Computed values

DFT-HSE06 gives the (101) surface of TiAu4 (I4/m) (6.7 Å film) a DOS near EF (about ±0.2 eV) of 0.501 states/eV per atom.

optB88-vdW gives the point defect Pd(Ir) (site 1 of 3) in Ir₄La₂Sb₃Sc (C222) (1/12 substitution) a DOS near EF (about ±0.4 eV) of 0.651 states/eV per atom.